Calculated properties

| Formula | Case | Theory | Remark | Result |
|---|---|---|---|---|
| Y2Si2O7 with an amorphous structure | reaction Y-O + HF → Y-F + H-O of one molecule with one Y-O bond, at one 2.19 Å bond picked as typical, with the attacked Y bonded to 7 O, and the leaving O to 1 Si and 2 Y at angles of 97° and 123° to the bond, before the molecule comes | r2SCAN+rVV10 | a learned potential made the glass | Bader charge of the attacked Y 2.23 e; Bader charge of the leaving O -1.54 e |
| Y2O3 with an amorphous structure | reaction Y-O + HF → Y-F + H-O of one molecule with one Y-O bond, at one 2.21 Å bond picked as typical, with the attacked Y bonded to 6 O, and the leaving O to 4 Y at angles of 94°, 106° and 132° to the bond, in the product | r2SCAN+rVV10 | a learned potential made the glass; other bonds change too; the molecule falls apart with no barrier; the attacked bond doesn't fully break | Bader charge of the attacked Y 2.21 e; Bader charge of the leaving O -1.38 e; Bader charge of the molecule's F -0.85 e; Bader charge of the transferred H 0.59 e |